Computed values

crystal, symmetry, method, largest normal-mode wavenumber at the simulation cell's Brillouin-zone center [1/cm]
CdZnSb2Te4Cl2, C2/m, DFT-PBEsol, 191.1